[r2SCAN meta-GGA] Al1 Cu2 Ga1 Ni2 Ti2 (space group P-4m2, no. 115): field gradient Vzz (Ni) = 0.29 ×10²¹ V/m², field gradient's asymmetry (Ni) = 0.91, quadrupole coupling size (Ni) = 1.14 MHz, highest NQR line (Ni) = 0.644 MHz, field gradient Vzz (Cu) = -0.22 ×10²¹ V/m², field gradient's asymmetry (Cu) = 0.96
[r²SCAN+rVV10] Au2 Ni1 Sb6 (space group P-31m, no. 162): field gradient Vzz (Ni) = -3.15 ×10²¹ V/m², field gradient's asymmetry (Ni) = 0.00, quadrupole coupling size (Ni) = 12.3 MHz, highest NQR line (Ni) = 6.17 MHz, field gradient Vzz (Sb) = -7.43 ×10²¹ V/m², field gradient's asymmetry (Sb) = 0.62
[r2SCAN meta-GGA] Ca2Au6Sn3 (space group P-62m): field gradient Vzz (Ca) = 0.83 ×10²¹ V/m², field gradient's asymmetry (Ca) = 0.00, quadrupole coupling size (Ca) = 0.822 MHz, highest NQR line (Ca) = 0.176 MHz
[r²SCAN+U] K2CoCr4O14·2H2O (space group P-1): field gradient Vzz (K) = 1.18 ×10²¹ V/m², field gradient's asymmetry (K) = 0.42, quadrupole coupling size (K) = 1.71 MHz, highest NQR line (K) = 0.881 MHz, field gradient Vzz (Co) = 9.71 ×10²¹ V/m², field gradient's asymmetry (Co) = 0.39
[r2SCAN meta-GGA] O12 Th1 V4 (space group I41/acd, no. 142): field gradient Vzz (Th) = -19.0 ×10²¹ V/m², field gradient's asymmetry (Th) = 0.23, quadrupole coupling size (Th) = 1426 MHz, highest NQR line (Th) = 423 MHz, field gradient Vzz (V) = -2.83 ×10²¹ V/m², field gradient's asymmetry (V) = 0.61
[r²SCAN+rVV10] Ba1 S4 Ta1 Tl1 (space group P21/m, no. 11): field gradient Vzz (Tl) = 2.59 ×10²¹ V/m², field gradient's asymmetry (Tl) = 0.54, field gradient Vzz (Ba) = 4.88 ×10²¹ V/m², field gradient's asymmetry (Ba) = 0.92, quadrupole coupling size (Ba) = 27.8 MHz, highest NQR line (Ba) = 15.8 MHz
[r²SCAN+U] Ba1 Ca1 F7 Fe1 (space group P2/c, no. 13): field gradient Vzz (Ba) = 7.68 ×10²¹ V/m², field gradient's asymmetry (Ba) = 0.37, quadrupole coupling size (Ba) = 43.8 MHz, highest NQR line (Ba) = 22.4 MHz, field gradient Vzz (Fe) = -1.70 ×10²¹ V/m², field gradient's asymmetry (Fe) = 0.96
[r2SCAN meta-GGA] Rh2 Si4 Y3 (space group C2/m, no. 12): field gradient Vzz (Rh) = 6.17 ×10²¹ V/m², field gradient's asymmetry (Rh) = 0.73
[r2SCAN meta-GGA] Ga1 Mn3 Pd12 (space group P4/mmm, no. 123): field gradient Vzz (Ga) = -0.63 ×10²¹ V/m², field gradient's asymmetry (Ga) = 0.00, quadrupole coupling size (Ga) = 2.60 MHz, highest NQR line (Ga) = 1.30 MHz
[r2SCAN meta-GGA] Ra2RuF8 (space group C2/m): field gradient Vzz (Ra) = 28.9 ×10²¹ V/m², field gradient's asymmetry (Ra) = 0.29, field gradient Vzz (Ru) = 16.8 ×10²¹ V/m², field gradient's asymmetry (Ru) = 0.03, quadrupole coupling size (Ru) = 187 MHz, highest NQR line (Ru) = 55.9 MHz
[r2SCAN meta-GGA] LaCuGa5 (space group P4/mmm): field gradient Vzz (La) = 1.67 ×10²¹ V/m², field gradient's asymmetry (La) = 0.00, quadrupole coupling size (La) = 8.31 MHz, highest NQR line (La) = 1.78 MHz, field gradient Vzz (Cu) = -0.82 ×10²¹ V/m², field gradient's asymmetry (Cu) = 0.00
[r2SCAN meta-GGA] Al4 Ga4 Zn1 (space group I4/mmm, no. 139): field gradient Vzz (Zn) = -1.23 ×10²¹ V/m², field gradient's asymmetry (Zn) = 0.00, quadrupole coupling size (Zn) = 3.62 MHz, highest NQR line (Zn) = 1.09 MHz, field gradient Vzz (Ga) = 1.47 ×10²¹ V/m², field gradient's asymmetry (Ga) = 0.35
[r2SCAN meta-GGA] Cu2 O5 Sr2 (space group Pbam, no. 55): field gradient Vzz (Sr) = -2.14 ×10²¹ V/m², field gradient's asymmetry (Sr) = 0.99, quadrupole coupling size (Sr) = 15.8 MHz, highest NQR line (Sr) = 2.41 MHz, field gradient Vzz (Cu) = -8.95 ×10²¹ V/m², field gradient's asymmetry (Cu) = 0.11
[r2SCAN meta-GGA] Na2PdCl6 (space group P21/c): field gradient Vzz (Na) = 0.33 ×10²¹ V/m², field gradient's asymmetry (Na) = 0.85, quadrupole coupling size (Na) = 0.839 MHz, highest NQR line (Na) = 0.467 MHz
[r2SCAN meta-GGA] Ba1 Ga3 In4 (space group P4/mmm, no. 123): field gradient Vzz (Ba) = 1.07 ×10²¹ V/m², field gradient's asymmetry (Ba) = 0.00, quadrupole coupling size (Ba) = 6.08 MHz, highest NQR line (Ba) = 3.04 MHz, field gradient Vzz (In) = -6.44 ×10²¹ V/m², field gradient's asymmetry (In) = 0.13
[r2SCAN meta-GGA] Al1 B6 Cr2 (space group P6/mmm, no. 191): field gradient Vzz (Cr) = 1.40 ×10²¹ V/m², field gradient's asymmetry (Cr) = 0.00, quadrupole coupling size (Cr) = 5.07 MHz, highest NQR line (Cr) = 2.53 MHz, field gradient Vzz (Al) = 0.28 ×10²¹ V/m², field gradient's asymmetry (Al) = 0.00
[r2SCAN meta-GGA] In1 Sr2 Zn1 (space group P4/mmm, no. 123): field gradient Vzz (Sr) = -3.03 ×10²¹ V/m², field gradient's asymmetry (Sr) = 0.42, quadrupole coupling size (Sr) = 22.4 MHz, highest NQR line (Sr) = 3.68 MHz, field gradient Vzz (Zn) = -1.09 ×10²¹ V/m², field gradient's asymmetry (Zn) = 0.00
[r2SCAN meta-GGA] Cr3 Cu2 S8 Ta1 (space group Pmna, no. 53): field gradient Vzz (Cu) = -1.85 ×10²¹ V/m², field gradient's asymmetry (Cu) = 0.19, quadrupole coupling size (Cu) = 9.84 MHz, highest NQR line (Cu) = 4.95 MHz, field gradient Vzz (Ta) = -2.92 ×10²¹ V/m², field gradient's asymmetry (Ta) = 0.87
[r2SCAN meta-GGA] Mo2 Ta3 V1 (space group P4/mmm, no. 123): field gradient Vzz (V) = -0.16 ×10²¹ V/m², field gradient's asymmetry (V) = 0.00, quadrupole coupling size (V) = 0.205 MHz, highest NQR line (V) = 0.044 MHz, field gradient Vzz (Mo) = -0.33 ×10²¹ V/m², field gradient's asymmetry (Mo) = 0.00
[r2SCAN meta-GGA] As2 Pt2 Sr1 Y1 (space group P63/mmc, no. 194): field gradient Vzz (As) = -11.1 ×10²¹ V/m², field gradient's asymmetry (As) = 0.00, quadrupole coupling size (As) = 83.8 MHz, highest NQR line (As) = 41.9 MHz
[r2SCAN meta-GGA] Y3Ru2Ge7 (space group Cmmm): field gradient Vzz (Ru) = -2.68 ×10²¹ V/m², field gradient's asymmetry (Ru) = 0.66, quadrupole coupling size (Ru) = 29.8 MHz, highest NQR line (Ru) = 8.33 MHz
[r2SCAN meta-GGA] F9 Na1 Pb2 Rb3 (space group P-3m1, no. 164): field gradient Vzz (Na) = 0.17 ×10²¹ V/m², field gradient's asymmetry (Na) = 0.00, quadrupole coupling size (Na) = 0.439 MHz, highest NQR line (Na) = 0.219 MHz, field gradient Vzz (Pb) = -3.81 ×10²¹ V/m², field gradient's asymmetry (Pb) = 0.00
[r²SCAN+rVV10] Ag1 Br8 K1 La2 (space group P2/m, no. 10): field gradient Vzz (K) = -1.08 ×10²¹ V/m², field gradient's asymmetry (K) = 0.57, quadrupole coupling size (K) = 1.58 MHz, highest NQR line (K) = 0.832 MHz, field gradient Vzz (Ag) = 6.28 ×10²¹ V/m², field gradient's asymmetry (Ag) = 0.10
[r²SCAN+rVV10] BaAg2Se2 (space group I41/amd): field gradient Vzz (Se) = -15.7 ×10²¹ V/m², field gradient's asymmetry (Se) = 0.34
[r2SCAN meta-GGA] N6 O1 Os2 Sr6 (space group R-3, no. 148): field gradient Vzz (Sr) = -4.91 ×10²¹ V/m², field gradient's asymmetry (Sr) = 0.24, quadrupole coupling size (Sr) = 36.2 MHz, highest NQR line (Sr) = 6.00 MHz, field gradient Vzz (O) = 0.39 ×10²¹ V/m², field gradient's asymmetry (O) = 0.00
[r²SCAN+rVV10] Pa1 Rb3 Te4 (space group Cmmm, no. 65): field gradient Vzz (Pa) = -27.4 ×10²¹ V/m², field gradient's asymmetry (Pa) = 0.59
[r2SCAN meta-GGA] Cu2 In1 Zr1 (space group P63/mmc, no. 194): field gradient Vzz (Cu) = -1.18 ×10²¹ V/m², field gradient's asymmetry (Cu) = 0.00, quadrupole coupling size (Cu) = 6.25 MHz, highest NQR line (Cu) = 3.13 MHz, field gradient Vzz (Zr) = -1.67 ×10²¹ V/m², field gradient's asymmetry (Zr) = 0.00
[r²SCAN+U] Ag4 Cu1 F6 (space group P4/mnc, no. 128): field gradient Vzz (Ag) = -4.06 ×10²¹ V/m², field gradient's asymmetry (Ag) = 0.14, field gradient Vzz (Cu) = 24.4 ×10²¹ V/m², field gradient's asymmetry (Cu) = 0.00, quadrupole coupling size (Cu) = 130 MHz, highest NQR line (Cu) = 64.8 MHz
[r²SCAN+rVV10] BaLaNiTe3 (space group Cmcm): field gradient Vzz (Ba) = -3.68 ×10²¹ V/m², field gradient's asymmetry (Ba) = 0.37, quadrupole coupling size (Ba) = 21.0 MHz, highest NQR line (Ba) = 10.8 MHz, field gradient Vzz (La) = 3.01 ×10²¹ V/m², field gradient's asymmetry (La) = 0.35
[r2SCAN meta-GGA] O1 Sn2 Zr6 (space group P4/mnc, no. 128): field gradient Vzz (Sn) = -7.12 ×10²¹ V/m², field gradient's asymmetry (Sn) = 0.88, field gradient Vzz (O) = 1.76 ×10²¹ V/m², field gradient's asymmetry (O) = 0.00, quadrupole coupling size (O) = 1.09 MHz, highest NQR line (O) = 0.328 MHz
[r2SCAN meta-GGA] BaNiGe (space group P213): field gradient Vzz (Ba) = -5.30 ×10²¹ V/m², field gradient's asymmetry (Ba) = 0.00, quadrupole coupling size (Ba) = 30.2 MHz, highest NQR line (Ba) = 15.1 MHz, field gradient Vzz (Ni) = 1.40 ×10²¹ V/m², field gradient's asymmetry (Ni) = 0.00
[r2SCAN meta-GGA] Pb8 Te1 (space group I4/mmm, no. 139): field gradient Vzz (Te) = 1.79 ×10²¹ V/m², field gradient's asymmetry (Te) = 0.00